crystal & method & result \\
\hline
oxygen adlayer formed by exposing Os(0001) to 3 langmuirs of O2 at 300 K & the mean of r²SCAN and BEEF-vdW & adsorption energy of the last O atoms -2.06 eV; mean O adsorption energy -2.38 eV \\
Sn substituting for Ge in an amorphous Ni0.50(Si,Ge)0.50 contact film on Si0.5Ge0.5 (sample 2, site 1, 4 Ni and 2 Si neighbors) & r²SCAN (VASP, relaxed) & segregation energy from the bulk -0.09 eV; shift of the electron barrier -0.028 eV; volume added by the dopant 6.36 Å³ \\
Ge migration along the O-Si⁴⁺-O path at the Si(110)/SiO2 interface (model D, around site 20, Si-O-Si angles 140° and 144°) & HSE06 (VASP, on relaxed structures, arrangements: 6, force limit: 0.02) & formation energy relative to the atom in crystalline Si 4.63 eV \\
C-on-Si defect in atomic layer 3 (site 2, next to 4 Si atoms) of the Si/amorphous Ti0.50Si0.50 junction, sample 26 & HSE06+SOC & segregation energy from the bulk -0.46 eV; shift of the electron barrier 0.307 eV \\
oxygen adlayer formed by exposing V(110) to 1000 langmuirs of O2 at 250 K & r²SCAN (VASP) & adsorption energy of the last O atoms -2.68 eV; mean O adsorption energy -4.55 eV \\
Al for Ge in plane 1 (site 2, with 3 Ti, 2 Ge and 1 Si as neighbours) at a contact of amorphous Ti0.50(Si,Ge)0.50 on Si0.5Ge0.5, sample 10 & r²SCAN & volume added by the dopant -1.35 Å³; energy left once the dopant is taken out 0.0010 eV; volume change left once the dopant is taken out, in size 0.23 Å³ \\
Σ13(134) GB in Mo containing an interstitial C impurity in cavity 1 & r²SCAN & excess volume 0.299 Å; specific resistance 0.823 fΩ m² \\
beryllium diffusion via O-Si⁴⁺-O around site 80 in amorphous SiO2 model A (Si-O-Si bond angles of 138° and 171°) & r²SCAN (VASP, relaxed, arrangements: 2, mesh: 1, repeats: 2x1x1) & formation energy relative to the atom in crystalline Si 0.09 eV \\
O adlayer on a monolayer Tc film on Au(111) under an imposed strain of -0.5% & HSE06 (our DFT code) & O adsorption energy at 1/4 ML -4.70 eV; O adsorption energy from 1/4 to 1/2 ML -4.11 eV; change in work function at 1/4 ML -0.63 eV \\
Sn-on-Si defect in atomic layer 4 (site 1, next to 4 Si atoms) of the Si/amorphous Mo0.33Si0.67 junction, sample 3 & r²SCAN & volume added by the dopant 6.63 Å³; energy left once the dopant is taken out 0.00098 eV; volume change left once the dopant is taken out, in size 0.44 Å³ \\
Ga-on-Si defect in atomic layer 3 (site 3, next to 4 Si atoms) of the Si/amorphous Ni0.50Si0.50 junction, sample 4 & r²SCAN (VASP, unrelaxed) & segregation energy from the bulk -0.16 eV; shift of the electron barrier 0.380 eV \\
Σ9(221) grain boundary in Rh with Si in hole 2 and B for its roomy atom and Si for its tight atom & LDA (CP2K, on a learned potential's structure) & specific resistance 0.797 fΩ m² \\
P impurity occupying Si site 5 in layer 1 of an amorphous Ti0.50Si0.50 contact to Si (1 Ti and 4 Si neighbors, wide sample 6) & r²SCAN (VASP, unrelaxed) & segregation energy from the bulk -0.4 eV; shift of the electron barrier -0.098 eV \\
a Σ17(410) grain boundary in Mo with O in hole 1 and S for its tight atom & LDA (CP2K, on a learned potential's structure) & specific resistance 1.004 fΩ m² \\
Ga_Si at the a-Ti0.33(Si,Ge)0.67/Si0.5Ge0.5 contact (sample 3, plane 2, site 1, neighbours: 2 Ge, 2 Si) & HSE06+SOC & segregation energy from the bulk -0.24 eV; shift of the electron barrier 0.497 eV \\
Se substituting for Si in the film (site 1, 2 Ti and 2 Si neighbors) of the amorphous Ti0.50Si0.50/Si contact (wide sample 9) & r²SCAN & volume added by the dopant 2.26 Å³; energy left once the dopant is taken out 0.0010 eV; volume change left once the dopant is taken out, in size 0.83 Å³ \\
O on 2 ML Co/Ni(111) under +3% strain & the mean of r²SCAN and BEEF-vdW & O adsorption energy at 1/4 ML -2.73 eV; energy of swapping the top two layers under oxygen 0.00 eV/atom \\
B_Si at the a-Ti0.62(Si,Ge)0.38/Si0.5Ge0.5 contact (sample 1, plane 3, site 1, neighbours: 2 Ge, 2 Si) & r²SCAN (our DFT code, on VASP's structure) & segregation energy from the bulk -0.09 eV; shift of the electron barrier 0.441 eV \\
oxygen adlayer formed by exposing Ru(0001) to 14 langmuirs of O2 at 400 K & BEEF-vdW (VASP, hop ceiling: 3, lattice side: 96) & adsorption energy of the last O atoms -1.79 eV; mean O adsorption energy -2.25 eV \\
Ga migration along Si²⁺-O-Si²⁺ at a thick Si(001)/SiO2 interface (model E, across site 19, Si-O-Si angle 150°) & HSE06 (CP2K, on relaxed structures, arrangements: 3, force limit: 0.02, spin orbit: False) & formation energy relative to the atom in crystalline Si 2.87 eV \\
oxygen on a monolayer of Re on Ir(111) at -3.5% strain & the mean of r²SCAN and BEEF-vdW & O adsorption energy at 1/4 ML -3.09 eV; O adsorption energy from 1/4 to 1/2 ML -2.99 eV; energy of swapping the top two layers under oxygen 0.32 eV/atom \\
S-doped Mo Σ11(113) GB (interstitial site 2) & r²SCAN (our DFT code, on a learned potential's structure, lead ang: 30, mesh ang: 28, transmission mesh ang: 130) & specific resistance 1.030 fΩ m² \\
(10-15) grain boundary in ruthenium with sulfur occupying interstitial position 2 & HSE06 (our DFT code, on a learned potential's structure, mesh ang: 32) & segregation energy per defect -2.28 eV \\
Σ9(114) boundary in tungsten with oxygen occupying interstice 1 in a simulation cell 2 times the base size & r²SCAN (our DFT code, on a learned potential's structure, mesh ang: 32) & segregation energy per defect -2.53 eV; boundary energy 1.72 J/m² \\
sulfur dopant replacing silicon at film site 1, next to 4 Ti and 1 Si atoms, in sample 1 of an amorphous Ti0.50Si0.50 contact to silicon & r²SCAN (VASP, unrelaxed, k points: 2) & segregation energy from the bulk -2.22 eV; shift of the electron barrier -0.035 eV \\
a-Ti0.50(Si,Ge)0.50/Si0.5Ge0.5 contact sample #13 with C_Ge at film site #1 (5 Ti + 1 Ge coordination) & r²SCAN (our DFT code, on VASP's structure, k points: 4) & segregation energy from the bulk -0.85 eV; shift of the electron barrier 0.219 eV \\
O on 2 ML Pt/Zn(0001) under +1.4% strain & BEEF-vdW (Quantum ESPRESSO, free layers: 2, k points: 12, layers: 4) & O adsorption energy at 1/4 ML -0.68 eV \\
the insertion of BCl into H3Si-SiH3 & CCSD(T) (Psi4, basis: cc-pV(T+d)Z) & insertion barrier 70.73 kJ/mol \\
B-on-Si defect in atomic layer 3 (site 2, next to 4 Si atoms) of the Si/amorphous Ti0.50Si0.50 junction, sample 16 & r²SCAN & volume added by the dopant -13.6 Å³; energy left once the dopant is taken out 0.00028 eV; volume change left once the dopant is taken out, in size 0.13 Å³ \\
Σ3(111) boundary in tungsten containing an interstitial phosphorus impurity at site 1 & r²SCAN (our DFT code, on a learned potential's structure, lead ang: 30, mesh ang: 30, transmission mesh ang: 130) & specific resistance 1.645 fΩ m² \\
oxygen adlayer formed by exposing Pd(111) to 1 langmuirs of O2 at 700 K & kinetic Monte Carlo on r²SCAN (VASP) & oxygen coverage 0.02 ML \\
hydrogen hop along the Si¹⁺–O–Si⁴⁺ bridge in model D of the interface between silicon (110) and SiO2 (crossing path 16, Si–O–Si bond angle of 140°) & HSE06 & formation energy relative to the atom in crystalline Si -0.09 eV; energy change in the hop 0.230 eV; migration barrier 1.00 eV \\